Simulation summary

cubic La3Mg (Pm-3m)
functional: MACE-MPA-0 (machine-learned potential)
formation energy from the elements: 0.0 eV atom⁻¹